With rigid-ion Morse (force field), we obtain for Sn2CaBaO6 (space group P4/mmm) ((001)-plane biaxial strain: -0.8%) a volume of 13 Å^3/atom.